DFT results

Crystal & Space group & Functional & Remark & Result & experiment \\
\hline
C$_{10}$H$_{6}$Se$_{2}$ & P$\bar{1}$ & DFT-LDA & - & hole conductivity effective mass (directional harmonic mean) 2.432 m₀ & - \\
La4In3 & R-3 & DFT (PBEsol) & without LO-TO splitting & highest optical phonon frequency at Γ 135 cm-1 & - \\
Ge$_{3}$Si$_{3}$N$_{8}$ & C2 & PET-MAD-S 1.6+D3(BJ) (machine-learned potential) & - & cell volume per atom 10.3 A^3/atom & - \\
SrCd$_{3}$Au$_{4}$ & P3m1 & PET-OMAD-S (machine-learned potential) & - & ΔE$_{f}$ -0.28 eV/atom & - \\
Mn2FeSi & I4/mmm & DFT-LDA & - & cell volume per atom 10.3 A^3/atom & - \\
Ni3Cu & I4/mmm & r2SCAN meta-GGA & - & ΔE$_{f}$ 0.05 eV/atom & - \\
ScMnIr & Imma & DFT (PBEsol) & - & cell volume per atom 15.2 A^3/atom & - \\
A15 Fe & Pm$\bar{3}$n & DFT (PBEsol) & - & magnetic moment 2.04 μB/atom & Fe (Im-3m): saturation moment per atom = 2.22 μB (ground state) \\
TlNiInF$_{6}$ & P312 & DFT (PBEsol) & - & magnetic moment 0.22 μB/atom & - \\
Sc$_{3}$AsS$_{3}$ & P2$_{1}$/m & r2SCAN meta-GGA & - & incompressibility 81 GPa & - \\
Gd$_{2}$Pd$_{6}$In & P$\bar{3}$m1 & SevenNet-0 (machine-learned potential) & - & ΔE$_{f}$ -0.70 eV/atom & - \\
Au$_{2}$Ge & Fm$\bar{3}$m & DFT (PBEsol) & - & cell volume per atom 19.1 A^3/atom & - \\